r²SCAN, for the best-conducting or the mean polarisation run on BaNiIn2 [No. 63] finished: energy of the lowest plasmon for the best-conducting or the mean polarisation = 10.34 eV
r²SCAN+rVV10, for the best-conducting or the mean polarisation run on PtTe [No. 166], wavelength: 633, thickness: 10 (remark: above a zero of ε1 at 4.81 eV that is too damped to count) finished: energy of the lowest plasmon for the best-conducting or the mean polarisation = 15.12 eV
r²SCAN, for the best-conducting or the mean polarisation run on NiAuSb2 [P-3m1] finished: energy of the lowest plasmon for the best-conducting or the mean polarisation = 15.52 eV
r²SCAN, for the best-conducting or the mean polarisation run on HfNbTe [P4/nmm], wavelength: 633, thickness: 10 finished: energy of the lowest plasmon for the best-conducting or the mean polarisation = 18.91 eV
r²SCAN+rVV10, for the best-conducting or the mean polarisation run on Ti2CF2 [R-3m] (remark: above a zero of ε1 at 2.72 eV that is too damped to count) finished: energy of the lowest plasmon for the best-conducting or the mean polarisation = 7.82 eV
PBEsol, for the best-conducting or the mean polarisation run on LiMg2In3 [Pmma], wavelength: 250, thickness: 10 finished: energy of the lowest plasmon for the best-conducting or the mean polarisation = 11.24 eV
r²SCAN+rVV10, for the best-conducting or the mean polarisation run on Ca3ZrN4 [No. 139] finished: energy of the lowest plasmon for the best-conducting or the mean polarisation = 1.91 eV
r²SCAN, for the best-conducting or the mean polarisation run on ScRh6P4 [No. 174] finished: energy of the lowest plasmon for the best-conducting or the mean polarisation = 22.67 eV
PBEsol, for the best-conducting or the mean polarisation run on LiMg4InSn [No. 123], wavelength: 250, thickness: 10 (remark: above a zero of ε1 at 0.70 eV that is too damped to count) finished: energy of the lowest plasmon for the best-conducting or the mean polarisation = 11.29 eV
r²SCAN, for the best-conducting or the mean polarisation run on ordered Ba0.5Sr0.5Ge3 [No. 187] finished: energy of the lowest plasmon for the best-conducting or the mean polarisation = 12.51 eV
PBE, for the best-conducting or the mean polarisation run on CsPt2Bi2 [No. 139], wavelength: 1550, thickness: 10 finished: energy of the lowest plasmon for the best-conducting or the mean polarisation = 1.24 eV
r²SCAN+rVV10, for the best-conducting or the mean polarisation run on PdTl2 [No. 140] finished: energy of the lowest plasmon for the best-conducting or the mean polarisation = 11.10 eV
r²SCAN, for the best-conducting or the mean polarisation run on ScGe2 [No. 63] finished: energy of the lowest plasmon for the best-conducting or the mean polarisation = 16.73 eV
r²SCAN, for the best-conducting or the mean polarisation run on YPt [Pm-3m] finished: energy of the lowest plasmon for the best-conducting or the mean polarisation = 10.96 eV
PBEsol, for the best-conducting or the mean polarisation run on CaNiGe [No. 62], wavelength: 350, thickness: 10 (remark: above a zero of ε1 at 1.81 eV that is too damped to count) finished: energy of the lowest plasmon for the best-conducting or the mean polarisation = 14.44 eV
r²SCAN, for the best-conducting or the mean polarisation run on Mg2PdB2 [No. 194] finished: energy of the lowest plasmon for the best-conducting or the mean polarisation = 15.36 eV